Formula; Symmetry; Case; Functional; Result
tetragonal zircon BiVO4; I41/amd; -; DFT (LDA); calculated energy gap 2.3 eV
monoclinic Mg₂O₅Te; C2/c, monoclinic; -; DFT (r2SCAN); formation energy from the elements -2.2 eV atom⁻¹
Nb4W5Mo; P4/mmm; -; PET-OMat-S (machine-learned potential); wavenumber of the lowest-lying optical phonon at the Brillouin zone centre (negative if imaginary) 45.01 cm⁻¹
monoclinic Rb₂Se₅Si₂; C2/c, monoclinic; (001) biaxial strain, ε = -3.6%; DFT (r2SCAN); "largest Si–ligand distance in the first coordination shell 2.320 Å; (001) out-of-plane strain 2.446 %"
trigonal lithium hexafluorohafnate (Li₂HfF₆); P3̄1m, trigonal; external pressure of 6 GPa; r2SCAN+SOC; calculated Eg^dir 8.413 eV
trigonal Nb₂PtS₈Ti; P3m1, trigonal; -; HSE06+D3(BJ); near-Fermi-level density of states (DOS, window half-width ≈ 0.4 eV) 0.283 states/eV per atom
tetragonal CdMg₄S₂Se₃; I4̄m2, tetragonal; -; PBEsol+D3(BJ); formation energy from the elements -1.2 eV atom⁻¹
monoclinic Ba₂BiO₆Ta; -; -; DFT-PBEsol; shortest Bi–X distance (X any atom) 2.336 Å